CoSi (P213), free-standing 2.41 nm thick (100) film, 44 atomic layers, both faces Co/Si-terminated and cut 0.87 Å above the next Co/Si layer by r2SCAN (remark: not checked against measurements; magnetic here, unlike the bulk, perhaps spuriously) => excess energy with respect to bulk at 0 K 0.111 eV/atom, excess energy per unit nominal surface area at 0 K 2.04 J m-2
CH adsorbed on Ru(0001) already carrying 11.8 O adatoms per square nanometre, A = 1.02 nm² by optB88-vdW//rev-vdW-DF2 (remark: the same calculation in rev-vdW-DF2 missed its lab check on clean surfaces) => formation energy (reference species: CH4(g), H2(g)) 1.23 eV, adsorption energy difference from the bare surface (positive if weaker) 0.75 eV